compound & symmetry & system & functional & remark & result \\
\hline
hydroxylated (1̄11) face of monoclinic-phase HfO₂ bearing 2.3 terminal and 2.3 bridging OH groups per square nanometer & - & C atom (in a molecule with no bond to the surface; bonded to 2 H and 2 C; one of 2 alike) of intact adsorbed Ru(EtCp)2, coverage 0.76 per nm² & r2SCAN ΔSCF on r2SCAN+rVV10 geometries & its lab check passed, but had no case like this & core-level C 1s binding energy (from the vacuum level of the adsorbate-free surface, calibrated to one measured line) 290.19 eV \\
H-covered AlN(0001) & - & reaction H2O(g) + H* → OH* + H2(g) (exchange with a surface group; the molecule's H atom bonds to the surface group's H atom, and the rest of the molecule stays on the surface) at a surface Al atom, H on three top atoms in four, 1.00 nm² cell & ωB97M-V//r2SCAN+rVV10 & not checked against measurements & adsorption energy before reaction (negative if bound) -2.16 eV; reaction energy (from the separated reactants to the separated products) -1.70 eV; reaction energy (from the separated reactants to the adsorbed products, before desorption) -1.69 eV; desorption energy of the gaseous product -0.02 eV \\
Ti at the Σ9 (221)[1-10] symmetric tilt grain boundary in fcc Ir & - & substituting for Ir, 1.13 solute atoms per nm² & r2SCAN + Landauer transport & this method missed its lab check on pure metals' clean boundaries; may not be converged & specific resistance added to the clean boundary's 0.070 fΩ m²; specific resistance 0.704 fΩ m²; mean electron reflection probability 58.0 %; Landauer conductance per area 0.8229 ×10¹⁵ S/m² \\
NH₂NH on Ru(101̄5) precovered with 1.8 ethylbenzene molecules per nm² & - & 1.69 nm² cell, PhEt: ethylbenzene & RPBE//rev-vdW-DF2 & the same calculation in rev-vdW-DF2 missed its lab check on clean surfaces; the clean surface was searched harder than the layer; the clean surface's cell may differ in width & change in adsorption energy from the clean surface (positive if weaker) 0.39 eV \\
Al & Fm-3m & S on Al's site at the coherent twin boundary on (111) & PBEsol on rescaled r2SCAN geometries (VASP) & not checked against measurements; a lower structure may be missing & segregation energy (on the site nearest the fault plane, negative if bound) -0.165 eV \\
amorphous InGaZnO4 of low density (4.75 g/cm³) & - & Zn atom (bonded to 4 O; 3.27 Å from the defect) at an O vacancy with one H 4.3 Å away (charge +1; as H on metal; the missing O was bonded to 2 In and 1 Ga; the metals nearest to the vacant site are Ga at 1.9 Å, In at 2.4 Å, In at 2.9 Å, Zn at 3.3 Å and Zn at 4.0 Å) & LAK on r2SCAN geometries & such values missed their lab check; a learned potential made the glass & quadrupole coupling C_Q of ⁶⁷Zn 43.6 MHz \\
tetragonal SrTiO₃(001) with TiO₂ termination, initially bare, after exchange of 5.0 O/nm², each for 2 Cl & - & reaction O(surface) + Cl2(g) → 2 Cl(surface) + 1/2 O2(g), 1.21 nm² cell & RPBE//r2SCAN+rVV10 & not checked against measurements; a rebuilt layer, which a real surface needn't reach & mean reaction energy (from zero up to this coverage) -0.51 eV \\
a regular As-As bond near the interface of Al2O3 on As-terminated In0.5Ga0.5As(001) & - & 1.2 Å into the In0.5Ga0.5As from interface 1, the upper As-terminated (001) face of In0.5Ga0.5As against Al2O3, total charge 0, reaction: among the atoms of As-As + HCl, a step that breaks As-As and As-H and forms As-As and As-H & HSE06 + transition-state theory with a kT/h prefactor & one path at one site in one model; a more direct path may be much lower; not checked against measurements & log10 of the zero-point-corrected forward rate per second (at 125 °C) -7.1; log10 of the zero-point-corrected forward rate per second (at 400 °C) 1.3; log10 of the zero-point-corrected reverse rate per second (at 125 °C) -16.8; log10 of the zero-point-corrected reverse rate per second (at 400 °C) -4.4 \\
Cu at the coherent interface of Ir(111) with Ru(0001) & - & substituting for Ir 3.3 Å from the interface plane, one solute atom per 0.77 nm², matched at 1:1 surface cells, rotated by 0°, Ru strained by 0.5% and 0.5% & r2SCAN & not checked against measurements; an idealized interface, with no sites tried inside the Ru & segregation energy from a substitutional site in bulk Ir (negative if bound) -0.04 eV \\
alpha-quartz SiO₂ & P3₂21 & Liᵢ-Hf_Si, charge 0, spin 1/2, about C2 symmetry, nucleus: O with 2 Si at 1.60 to 1.62 Å, 4.03 Å from the atom with the most spin, mean of 2 alike & HSE06 & this charge is never the stable one & isotropic ¹⁷O hyperfine coupling a -3.72 MHz; axial ¹⁷O hyperfine coupling b (A∥ = a + 2b) -0.31 MHz; quadrupole coupling eQVzz/h of ¹⁷O -5.12 MHz; field-gradient asymmetry η 0.30; net spin on the atom (in its Voronoi cell) 0.006 electrons; net p spin on the atom (in its PAW sphere) 0.001 electrons \\
bare (110)-oriented molybdenum surface & - & ordered monolayer of the thiol C6HF5S (R-SH → RS* + ½ H2, R = pentafluorophenyl) & r2SCAN+rVV10 on rev-vdW-DF2 geometries & this kind of calculation missed its lab check; at one density or more, a packing with broken molecules is lower, so the layer may not last & packing density with the lowest energy per molecule (out of 2.86, 3.58 and 4.09) 4.09 molecules/nm² \\
amorphous In2O3 & - & In atom (neighbours O at 2.05, 2.06, 2.19 and 2.45 Å; H at 1.83 Å; nearest metal In at 3.12 Å; 1.83 Å from the defect) at an O vacancy holding one H (charge +1; as H on metal; the missing O was bonded to 4 In; nearest metals In at 2.0 Å, In at 2.3 Å, In at 2.4 Å, In at 2.8 Å and In at 4.0 Å) & LAK ΔSCF on r2SCAN geometries & not checked against measurements; a learned potential made the glass; without the cell's charged background, about 0.2 eV higher per unit of positive charge & core-level In 3d binding-energy shift (relative to its element's mean in the defect-free film) 0.64 eV \\